Compound, System, Method, Remark, Result
gaseous Ir(N2)⁻, "singlet, anion of: (dinitrogen)iridium", r2SCAN-D4//ωB97X-D3(BJ), a ground state's spin is unsure, "singlet–triplet splitting ΔEST (triplet minus singlet, no ZPE) 0.23 eV"
gaseous Zr(OMe)2, name: dimethoxozirconium, ωB97M-V//ωB97X-D3(BJ), a ground state's spin is unsure; spin-contaminated, "singlet–triplet splitting ΔEST (triplet minus singlet, no ZPE) 0.10 eV"
gaseous Ir(CO)⁻, "singlet, anion of: carbonyliridium", ωB97M-V//ωB97X-D3(BJ), -, "singlet–triplet splitting ΔEST (triplet minus singlet, no ZPE) 0.35 eV"
gaseous SOF⁻, "singlet, anion of: fluorooxosulfur", ωB97M-V//ωB97X-D3(BJ), -, "singlet–triplet splitting ΔEST (triplet minus singlet, no ZPE) 0.56 eV"
gaseous RhO(OH)2⁻, "singlet, anion of: dihydroxooxorhodium", PBE0-D3(BJ)//ωB97X-D3(BJ), a ground state's spin is unsure, "singlet–triplet splitting ΔEST (triplet minus singlet, no ZPE) -0.02 eV"
gaseous MoBr2(CO)3, name: dibromotricarbonylmolybdenum, PBE0-D3(BJ)//ωB97X-D3(BJ), a ground state's spin is unsure, "singlet–triplet splitting ΔEST (triplet minus singlet, no ZPE) 0.08 eV"
gaseous Co(CO)2⁻, "singlet, anion of: dicarbonylcobalt", r2SCAN-D4//ωB97X-D3(BJ), a ground state's spin is unsure, "singlet–triplet splitting ΔEST (triplet minus singlet, no ZPE) 0.06 eV"
gaseous Rh(NH2)2⁺, "singlet, cation of: diamidorhodium", PBE0-D3(BJ)//ωB97X-D3(BJ), a ground state's spin is unsure, "singlet–triplet splitting ΔEST (triplet minus singlet, no ZPE) 0.03 eV; quintet-state electronic energy relative to the singlet state 0.36 eV"